According to r2SCAN, tetragonal copper magnesium tin selenide [I-42m, No. 121] has a rigidity modulus of 22 GPa and a Young's modulus of 59 GPa.

According to r2SCAN+rVV10, LiMnI3 [C2/m] has a rigidity modulus of 6 GPa and a Young's modulus of 16 GPa.